First-principles data

crystal & system & method & N kinetic energy perpendicular to the surface at 4.89 fs [eV] & N kinetic energy perpendicular to the surface at 10.14 fs [eV] & N kinetic energy perpendicular to the surface at 14.96 fs [eV] & N kinetic energy perpendicular to the surface at 21.94 fs [eV] & N kinetic energy perpendicular to the surface at 30.68 fs [eV] & N kinetic energy perpendicular to the surface at 42.5 fs [eV] \\
\hline
pristine GaN(10-10) & recoil ejection of N from the surface, 0.99 nm² slab at 0 K, N launched at 9.16 eV along the outward normal from 0.91 Å below the top atom, 4 bonds to substrate Ga, single run & r2SCAN molecular dynamics & 8.21 & 6.83 & 5.23 & 3.36 & 2.02 & 0.94 \\